At the PBEsol level, a (110) film of NbPt4Pd2 (about 11 Å thick (on the ordered crystal's own axes), with Ni for the outermost Pd) shows a mean distance to the nearest neighbour of 2.610 Å, a height between the outermost atoms of 9.768 Å and a distance from a replaced site to the nearest atom of the rest of the film of 2.522 Å.

According to MACE-MPA-0 (machine-learned potential), MgCdZnSe3 in P63mc has a bulk modulus of 46 GPa.